According to r2SCAN, LaCo₄Al (P6̄m2) has an electronic density of states near the Fermi level (within about 0.4 eV) of 0.901 states/eV per atom, a spin polarization near the Fermi level of -51.68 % and a maximum site-projected spin moment of 1.833 μB.

According to r2SCAN, a neutral C interstitial in Ca4HfNb3N8 (R-3m) (32-atom cell, from the pure elements) has a formation energy E_f of 3.9 eV.

According to HSE06, the S_As defect (next to 2 Cu and 2 Ge) in CuGe₂As₃ (Cm) (1-in-15 replacement) (remark: doubtful: it includes the strain energy of another functional's geometry) has a substitution energy of 0.0 eV.

At the sX-LDA level, Be2ZnHgS4 (Pm) shows a hole effective mass (harmonic mean over directions) of 0.856 m_e and an alloy formation enthalpy from the Pmn21 parent compounds BeZnS₂ and BeHgS₂ of 5.714 meV per atom.

At the LDA level, the Vac_Cs⁰ defect (site 2 of 2) in Cs₂Na₃LiAs₂ (Pm) (vs. pure elements, 32 atoms/cell) (remark: doubtful: it includes the strain energy of another functional's geometry) shows a formation energy E_f of 2.0 eV.

According to r2SCAN, the (100) surface of In2BP3 (I-4m2) (7.5 Å film) has an E_vac − E_VBM of 4.7 eV.

At the HSE06 level, the (001) face of CdGa₂SnO₆ (C2/c) (5.5 Å slab) shows a theoretical band gap Eg of 3.0 eV.

According to r2SCAN, the Al_Zn defect in MgRhZn (I4mm) (1-in-9 replacement) has a lattice parameter a of 3.116 Å, a unit-cell parameter c of 9.244 Å, a ⟨d⟩ from the doped site to its 14 NNs of 2.853 Å and a volumetric strain based on volume per atom of 0.405 %.

At the mBEEF level, the (112̄0) face of YHfP₂ (R3̄m) (5.7 Å slab) shows an electronic density of states near the Fermi level (within about 0.2 eV) of 0.348 states/eV per atom.

At the r2SCAN level, Cs₂WOBrCl₄ (I4mm) shows a density of 4.087 g cm⁻³, a ⟨dNN⟩ of 2.559 Å, a lattice parameter a of 7.276 Å, a unit-cell parameter c of 10.55 Å, a mean nearest-neighbour (NN) separation for bromine of 2.766 Å and a mean nearest-neighbour (NN) separation for chlorine of 2.389 Å.

At the r2SCAN+SOC level, the (100) surface of Sc3GeN (P4/mbm) (9.1 Å film) shows an electronic density of states near the Fermi level (within about 0.2 eV) of 0.886 states/eV per atom.

According to HSE06, Nb₃Ir (Pm3̄n) has an electronic density of states near the Fermi level (within about 0.4 eV) of 0.406 states/eV per atom.

At the r2SCAN-L level, the Hg_Cu defect (site 1 of 2) in famatinite Cu₃SbS₄ (I4̄2m) (1-in-12 replacement) shows an electronic density of states near the Fermi level (within about 0.4 eV) of 0.322 states/eV per atom.

At the HSE06 level, GeBi4Te7 (P-3m1) shows a theoretical width of the largest electronic gap close to EF of 0.903 eV and a theoretical HOMO-LUMO gap of 0.903 eV. Experimentally, GeBi4Te7 (P-3m1) has a band gap of 0.22 eV (0 K).

According to r2SCAN+D3(BJ), a 2D slab of MoReS₃Se (Cm) (1 ML) has a ⟨dNN⟩ of 2.401 Å, a separation of the outermost nuclei along the surface normal of 3.388 Å, a lattice parameter a of 3.165 Å and a lattice constant b of 5.557 Å.

At the PBEsol level, Pd₇SnP₂ (Fmmm) (remark: doubtful: it relaxed to a cell whose proportions differ from the given one's by over 8%) shows a minimum optical phonon frequency ω_min at the Γ point (imaginary modes negative) of 65.85 cm^-1.

According to r2SCAN, the In_Pb defect (site 1 of 2) in Pb₂ZrNbO₆ (R3m) (1-in-8 replacement) has a substitution energy of -0.8 eV.

At the HSE06+D3 level, ordered Zr₀.₅Ti₀.₅I₂ (Cm) shows a volume of 31 Å^3/atom.

According to LDA (VWN), the Pt_Ge defect in MnCo₂Ge (Fm3̄m) (1-in-8 replacement) has an electronic density of states near the Fermi level (within about 0.4 eV) of 0.651 states/eV per atom and a maximum site-projected spin moment of 2.908 μB.

According to r2SCAN+SOC, the Au_Ag defect (13-fold site) in Ag₄CuIn (P4/mmm) (1-in-16 replacement) (remark: doubtful: it includes the strain energy of another functional's geometry) has a substitution energy of -0.4 eV.

At the r2SCAN level, the Vac_Zn⁰ defect (site 4 of 5) in MgZn₇SSe₇ (Cm) (32-atom simulation cell) shows a mean radial displacement of the defect's first coordination shell (positive outward) of -0.029 Å and a largest displacement magnitude among host-lattice atoms of 0.081 Å.

According to r2SCAN+SOC, the (110) face of HfAuIn (I4/mmm) (7.2 Å slab) (remark: doubtful: it includes the strain energy of another functional's geometry) has a γ_surf of 1.2 J/m2.

According to vdW-DF-C09, the (001) face of LaIrIn₄ (Pmma) (14.9 Å slab) (remark: doubtful: it includes the strain energy of another functional's geometry) has a γ_surf of 1.2 J/m2.

At the HSE06 level, the In_Au⁰ defect in Pd₂Au₃AgIn₃ (P6̄2m) (27-atom simulation cell) shows an electronic density of states near the Fermi level (within about 0.4 eV) of 0.259 states/eV per atom.